Calculated properties

crystal; case; functional; remark; mean length of the stretching bonds [Å]
a-SiO2 terminated by OH at an areal density of 4.1 nm⁻²; "band of the symmetric Si-O stretch of O bonded to two Si (mixed with the rock of CH3 bonded to Si; motion of the slab's own bonds; 2 modes per cell) at the reacting site after the step O-H* + O-SiMe2(NMe2)* → (O)2SiMe2* + HNMe2 (earlier: SiMe2(NMe2)2 binds at O-H and loses NMe2 as HNMe2), A_cell = 1.5 nm²"; PBEsol; "one small patch, and a learned potential made the glass; the product may have lower forms"; 1.666